First-principles data

NTe (Cmcm) | HSE06+D3(BJ) | calculated band-gap energy: 0.00 eV
Cu2RhAl3 (P4/mmm) | GGA-PBEsol | calculated band-gap energy: 0.00 eV
CaNa2Se2 (P-3m1), lattice fixed to that of CaAg2Se2 | revM06 | calculated band-gap energy: 5.16 eV
TaMo3O8 (R-3) | HSE06 | calculated band-gap energy: 0.00 eV
Ni3In2Bi (P6/mmm), ε_biax = +2.25% in the (0001) plane | HSE06 | calculated band-gap energy: 0.00 eV
Cd3In (Pm-3m), ε_biax = +2.4% in the (001) plane | HSE06 | calculated band-gap energy: 0.00 eV
Sc2IrCoGa4 (Amm2) | PBEsol+DMFT | calculated band-gap energy: 0.00 eV
Pt3S3Se2Te (P3m1) | N12-SX | calculated band-gap energy: 0.00 eV